Calculated properties

Compound; Symmetry; Theory; Result; measured
orthorhombic Zr2Y2O2N2I3F; Pmmn; HSE06; "calculated least direct gap 2.43 eV; calculated band gap with spin-orbit coupling 2.18 eV"; -
SbB2O3(CO3); P63/mmc; r2SCAN+rVV10; calculated least direct gap 1.48 eV; -
rhombohedral FeYO3; R3c; HSE06; calculated least direct gap 4.05 eV; FeYO3 (Pnma): band gap = 2.58 eV
Ba2Sr2MnFeWSbO12; P42; HSE06; calculated least direct gap 1.82 eV; -
SbB2O2F5; P1; HSE06; calculated least direct gap 6.90 eV; -
monoclinic NiY2SiO6; P21/c; r2SCAN+U; calculated least direct gap 3.51 eV; -
monoclinic ZnSi2O5; P21; r2SCAN; calculated least direct gap 4.47 eV; -
triclinic SnBi2CaO8; P-1; r2SCAN; calculated least direct gap 0.50 eV; -